Calculations on the gas-phase reaction Al(CH3CH(CH3)O)(CH3)2 + Si(NH2)(OSiH3)3 → Al(CH3CH(CH3)O)(CH3)(NH2) + Si(CH3)(OSiH3)3 (second reactant: a molecular model of an amino group on oxide; surface modeled: silicon oxynitride) with transition-state theory with Eckart tunneling on ωB97M-V//ωB97X-D3(BJ) (remark: not checked against measurements) yield a base-10 logarithm of the high-pressure-limit probability of reaction per collision at 100 °C of -13.9, a base-10 logarithm of the high-pressure-limit probability of reaction per collision at 200 °C of -13.1, a base-10 logarithm of the high-pressure-limit probability of reaction per collision at 300 °C of -12.5 and a base-10 logarithm of the high-pressure-limit probability of reaction per collision at 400 °C of -12.0. Calculations on the gas-phase proton-transfer reaction GeCl₂(NH₂)₂ + NH₃ → GeCl(NH₂)₃ + HCl with transition-state theory with Eckart tunneling on ωB97M-V//ωB97X-D3(BJ) (remark: this method missed its lab check on rates) yield a base-10 logarithm of the high-pressure-limit probability of reaction per collision at 100 °C of -8.5, a base-10 logarithm of the high-pressure-limit probability of reaction per collision at 200 °C of -7.7, a base-10 logarithm of the high-pressure-limit probability of reaction per collision at 300 °C of -7.2 and a base-10 logarithm of the high-pressure-limit probability of reaction per collision at 400 °C of -6.8.